formula & system & functional & remark & change in ionization potential relative to the bare film (from the bulk VBM, averaged over both surfaces) [eV] \\
\hline
nonpolar o-phase (Pbcn) ZrO$_2$ (100) film with 6 layers of metal ions and vacuum on both sides & hkl in the 5.0 × 5.6 × 5.2 Å cell setting, 2 H$_2$O/29 Å² adsorbed on each face & r2SCAN+rVV10 & not checked against measurements; the Pbcn crystal isn't quite a minimum; the bare film is only metastable; sensitive to the arrangement of H & -1.66 \\
Pca2_1 Hf$_{0.5}$Zr$_{0.5}$O$_2$ (011) slab in vacuum (8 cation layers) & [001] polar axis, Hf and Zr on alternating atomic planes, HF adsorbed on both surfaces at 1 per 37 Å² each & one-shot HSE06 on r2SCAN+rVV10 orbitals and geometries & not checked against measurements; the bare film is only metastable; it may have no barrier to the lower form; sensitive to the arrangement of H; only metastable & 1.74 \\
a free-standing (101) film of 8 cation layers cut from polar orthorhombic (Pca21) HfO2 & polar axis c, 1×2 cell, with 3 × (F⁻ added on the positive face and O replaced by F on the negative face) per 73 Å² cell & r2SCAN+rVV10 & not checked against measurements; the bare film is only metastable & 1.00 \\